Relaxed structures from a DFT study of Hf on Al's site in Ga3AlAs4 (P-43m)

They can include metastable forms and reference structures, such as a clean host or a free molecule. Learned potentials proposed many of the starting structures, and made any amorphous part.

A periodic cell (Al5As24Ga18Hf, charge -2, net moment 1 μB), relaxed in HSE06:
48
Lattice="-5.6712 -5.6712 5.6712 -5.6712 5.6712 5.6712 -5.6712 0 -11.3425" pbc="T T T"
As -7.061 1.391 -7.122
Ga -8.479 -2.803 -5.669
Al -5.66 0.004 -5.705
Ga -8.48 2.808 -5.711
As -7.058 -1.383 -4.258
As -9.927 1.423 -4.269
As -9.83 -4.193 -4.176
Ga -14.139 -0.024 -2.864
Ga -8.514 0.017 -2.854
Ga -2.865 0.001 -2.885
Ga -11.32 -2.798 -2.826
Ga -11.356 2.806 -2.815
Ga -5.672 2.83 -2.839
As -7.06 -4.236 -1.384
As -9.919 -1.38 -1.391
As -4.25 -1.429 -1.431
As -12.758 1.385 -1.392
As -7.09 1.42 -1.426
As -9.915 4.242 -1.424
Ga -8.508 -2.832 -0.006
Al -11.35 -0.003 0.028
Al -5.663 -0.002 -0.035
Ga -8.508 2.825 -0.005
As -9.954 -4.239 1.379
As -12.758 -1.438 1.418
As -7.093 -1.382 1.382
As -9.927 1.422 1.42
As -4.246 1.39 1.374
As -7.091 4.238 1.408
As -1.489 -1.477 1.484
Ga -5.678 -2.797 2.804
Ga -8.497 0.017 2.84
Ga -2.868 -0.016 2.848
Ga -11.342 2.834 2.83
Ga -5.645 2.813 2.805
Ga -14.133 0.002 2.866
As -7.167 -4.192 4.154
As -9.956 -1.38 4.244
As -4.271 -1.407 4.271
As -7.078 1.421 4.252
Ga -8.525 -2.799 5.641
Hf -5.685 -5.642 5.681
Al -11.35 0.005 5.695
Al -5.67 0.001 5.664
Ga -8.533 2.802 5.686
As -7.064 -1.411 7.057
As -9.941 1.387 7.106
As -9.866 -1.451 9.862

A periodic cell (Al5As24Ga18Hf, charge +1), relaxed in DD-RSH-CAM:
48
Lattice="-5.6712 -5.6712 5.6712 -5.6712 5.6712 5.6712 -5.6712 0 -11.3425" pbc="T T T"
As -7.072 1.403 -7.091
Ga -8.46 -2.79 -5.691
Al -5.66 0.003 -5.676
Ga -8.474 2.801 -5.647
As -7.063 -1.396 -4.254
As -9.925 1.406 -4.256
As -9.847 -4.169 -4.174
Ga -14.145 0.022 -2.864
Ga -2.878 -0.021 -2.879
Ga -11.359 -2.786 -2.794
Ga -8.503 -0.004 -2.837
Ga -11.31 2.801 -2.799
Ga -5.676 2.833 -2.835
As -7.075 -4.244 -1.402
As -9.921 -1.391 -1.394
As -4.265 -1.415 -1.419
As -12.752 1.401 -1.396
As -7.089 1.418 -1.425
As -9.921 4.256 -1.406
Ga -8.507 -2.834 -0.002
Al -11.335 0.005 0.022
Al -5.681 0.005 -0.024
Ga -8.508 2.824 -0.003
As -9.939 -4.243 1.399
As -12.751 -1.415 1.416
As -7.093 -1.392 1.391
As -9.925 1.417 1.421
As -4.264 1.402 1.394
As -7.095 4.255 1.404
Ga -5.656 -2.786 2.79
Ga -8.512 -0.004 2.833
Ga -11.339 2.832 2.83
Ga -5.705 2.803 2.795
Ga -14.137 -0.021 2.875
Ga -2.871 0.021 2.863
As -7.165 -4.172 4.172
As -4.199 4.184 4.193
As -9.951 -1.396 4.251
As -4.266 -1.409 4.267
As -7.089 1.405 4.252
Ga -8.544 2.799 5.642
Hf -5.676 -5.648 5.678
Ga -8.553 -2.791 5.686
Al -11.356 0.002 5.675
Al -5.673 0.01 5.671
As -7.079 -1.407 7.075
As -9.944 1.402 7.09
As -7.153 4.176 7.153

A periodic cell (Al5As24Ga18Hf, net moment 1 μB), relaxed in DD-RSH-CAM:
48
Lattice="-5.6712 -5.6712 5.6712 -5.6712 5.6712 5.6712 -5.6712 0 -11.3425" pbc="T T T"
As -7.046 1.39 -7.112
Ga -8.463 -2.78 -5.679
Al -5.64 0.005 -5.689
Ga -8.471 2.78 -5.684
As -7.048 -1.379 -4.261
As -9.921 1.399 -4.259
As -9.847 -4.154 -4.191
Ga -2.853 -0.007 -2.86
Ga -11.337 -2.781 -2.811
Ga -5.666 -2.83 -2.842
Ga -14.165 0.004 -2.847
Ga -8.499 0 -2.838
Ga -11.336 2.784 -2.806
As -7.082 -4.243 -1.411
As -9.925 -1.378 -1.389
As -4.246 -1.427 -1.419
As -12.762 1.392 -1.383
As -7.082 1.424 -1.428
As -9.92 4.246 -1.426
Ga -8.506 -2.825 -0.007
Al -11.345 0.004 0.029
Al -5.665 0.004 -0.04
Ga -8.504 2.833 -0.007
As -9.928 -4.243 1.399
As -12.763 -1.428 1.406
As -7.084 -1.379 1.375
As -9.927 1.424 1.415
As -4.247 1.393 1.37
As -7.089 4.247 1.413
Ga -11.344 -2.83 2.829
Ga -5.671 -2.781 2.796
Ga -14.155 -0.008 2.847
Ga -8.51 0 2.824
Ga -2.844 0.005 2.833
Ga -5.673 2.786 2.793
As -7.158 -4.155 4.177
As -9.962 -1.377 4.248
As -7.088 1.399 4.246
As -4.196 4.156 4.191
As -4.255 -1.395 4.254
Hf -5.671 -5.658 5.669
Ga -8.545 -2.781 5.66
Al -11.37 0.005 5.678
Al -5.669 0.005 5.665
Ga -8.539 2.779 5.67
As -7.083 -1.397 7.074
As -9.962 1.389 7.1
As -7.145 4.151 7.142

A periodic cell (Al5As24Ga18Hf, charge -1, net moment 2 μB), relaxed in DD-RSH-CAM with forces of up to 0.10 eV/Å left:
48
Lattice="-5.6712 -5.6712 5.6712 -5.6712 5.6712 5.6712 -5.6712 0 -11.3425" pbc="T T T"
As -7.062 1.394 -7.107
Ga -8.478 -2.804 -5.664
Al -5.655 0.001 -5.693
Ga -8.484 2.803 -5.697
As -7.057 -1.383 -4.256
As -9.931 1.418 -4.261
As -9.837 -4.178 -4.17
Ga -14.142 -0.013 -2.864
Ga -2.87 0.005 -2.878
Ga -11.327 -2.798 -2.815
Ga -5.668 -2.826 -2.831
Ga -8.512 0.008 -2.845
Ga -11.358 2.799 -2.805
As -7.071 -4.24 -1.387
As -9.931 -1.373 -1.385
As -4.25 -1.419 -1.42
As -12.761 1.385 -1.383
As -7.089 1.421 -1.426
As -9.92 4.247 -1.418
Ga -8.51 -2.817 -0.002
Al -11.348 0.004 0.039
Al -5.669 0.004 -0.036
Ga -8.508 2.835 -0.001
As -9.948 -4.24 1.384
As -12.763 -1.424 1.418
As -7.087 -1.376 1.385
As -9.927 1.422 1.426
As -4.254 1.389 1.381
As -7.094 4.246 1.415
As -1.496 -1.491 1.495
Ga -11.347 -2.828 2.831
Ga -5.682 -2.8 2.809
Ga -8.504 0.008 2.842
Ga -5.654 2.804 2.807
Ga -14.142 0.003 2.871
Ga -2.871 -0.009 2.859
As -7.172 -4.18 4.163
As -9.96 -1.38 4.254
As -4.276 -1.414 4.278
As -7.083 1.418 4.258
Hf -5.682 -5.654 5.682
Ga -8.535 -2.805 5.652
Al -11.363 0.003 5.691
Al -5.672 0.006 5.67
Ga -8.537 2.797 5.689
As -7.066 -1.417 7.059
As -9.952 1.389 7.105
As -9.859 -1.473 9.855

A periodic cell (Al5As24Ga18Hf, charge -3), relaxed in DD-RSH-CAM:
48
Lattice="-5.6712 -5.6712 5.6712 -5.6712 5.6712 5.6712 -5.6712 0 -11.3425" pbc="T T T"
As -7.074 1.386 -7.126
Ga -8.499 -2.847 -5.686
Al -5.676 -0.002 -5.7
Ga -8.504 2.817 -5.728
As -7.083 -1.387 -4.275
As -9.934 1.406 -4.288
As -4.293 1.425 -4.305
As -9.836 -4.258 -4.201
Ga -11.307 -2.846 -2.851
Ga -14.126 -0.033 -2.886
Ga -8.519 0.007 -2.853
Ga -2.899 -0.038 -2.91
Ga -5.689 -2.82 -2.844
Ga -11.342 2.776 -2.814
As -7.075 -4.24 -1.384
As -9.943 -1.378 -1.398
As -4.272 -1.43 -1.418
As -12.759 1.36 -1.397
As -7.094 1.418 -1.433
As -9.934 4.243 -1.416
Ga -8.518 -2.808 -0.011
Al -11.35 -0.013 0.037
Al -5.689 -0.006 -0.039
Hf -0.096 -0.005 0.047
Ga -8.518 2.827 -0.005
As -12.761 -1.445 1.414
As -7.093 -1.385 1.389
As -9.946 1.419 1.422
As -4.267 1.385 1.373
As -7.1 4.232 1.404
As -1.536 -1.516 1.522
Ga -11.339 -2.826 2.833
Ga -5.672 -2.829 2.811
Ga -8.511 0.009 2.832
Ga -5.639 2.823 2.829
Ga -14.124 -0.034 2.879
Ga -2.893 0.008 2.856
As -7.18 -4.228 4.131
As -9.96 -1.374 4.257
As -4.287 -1.427 4.277
As -7.077 1.404 4.25
Ga -8.523 -2.839 5.631
Al -11.375 -0.005 5.684
Al -5.684 -0.022 5.665
Ga -8.547 2.768 5.669
As -7.059 -1.463 7.04
As -9.954 1.36 7.103
As -9.896 -1.384 9.884

A periodic cell (Al5As24Ga18Hf, charge -2, net moment 1 μB), relaxed in DD-RSH-CAM with forces of up to 0.13 eV/Å left:
48
Lattice="-5.6712 -5.6712 5.6712 -5.6712 5.6712 5.6712 -5.6712 0 -11.3425" pbc="T T T"
As -7.058 1.39 -7.121
Ga -8.475 -2.8 -5.672
Al -5.66 0.004 -5.705
Ga -8.478 2.807 -5.709
As -7.055 -1.38 -4.259
As -9.929 1.421 -4.272
As -9.824 -4.19 -4.173
Ga -14.135 -0.022 -2.867
Ga -8.515 0.017 -2.854
Ga -2.868 -0.003 -2.888
Ga -11.32 -2.796 -2.825
Ga -11.352 2.803 -2.812
Ga -5.672 2.83 -2.838
As -7.058 -4.238 -1.382
As -9.921 -1.377 -1.388
As -4.253 -1.426 -1.428
As -12.755 1.382 -1.389
As -7.089 1.418 -1.424
As -9.916 4.245 -1.421
Ga -8.508 -2.832 -0.006
Al -11.349 -0.002 0.03
Al -5.664 -0.001 -0.036
Ga -8.508 2.824 -0.005
As -9.957 -4.241 1.377
As -12.756 -1.436 1.415
As -7.092 -1.379 1.379
As -9.929 1.419 1.419
As -4.249 1.388 1.37
As -7.089 4.24 1.405
As -1.494 -1.483 1.489
Ga -5.677 -2.795 2.802
Ga -8.497 0.017 2.84
Ga -11.341 2.834 2.83
Ga -5.646 2.812 2.803
Ga -14.129 -0.002 2.869
Ga -2.871 -0.013 2.85
As -7.171 -4.19 4.15
As -9.959 -1.377 4.245
As -4.274 -1.407 4.273
As -7.075 1.419 4.254
Ga -8.528 -2.797 5.642
Hf -5.687 -5.643 5.685
Al -11.351 0.005 5.695
Al -5.67 0.001 5.664
Ga -8.535 2.8 5.682
As -7.061 -1.412 7.054
As -9.943 1.385 7.104
As -9.863 -1.453 9.859
